## Ti4Ag3Au5 (I4mm)
PBEsol results
remark: doubtful: the average over energy may be far from the value at the Fermi level itself, and can even change the other way
D(E) averaged from about 0.4 eV below to about 0.4 eV above E_F: 0.430 states/eV per atom

## RuTiZrPb₃O₉ (No. 38), ε_biax = +2.4% in the (100) plane, all other strains zero
HSE06 results
D(E) averaged from about 0.4 eV below to about 0.4 eV above E_F: 0.061 states/eV per atom
spin polarization P close to the Fermi level: -99.98 %
maximum local spin moment: 1.241 Bohr magnetons
E_strain: 12.32 meV per atom
mean in-plane normal stress in the tension-positive convention: 5.661 GPa